α-BaCu2Se2(100)/tetragonal AgAlSe2(110) stack / r2SCAN+rVV10 with HSE06 band edges / valence offset (film less substrate): 0.598 eV / conduction offset (film less substrate): -0.0244 eV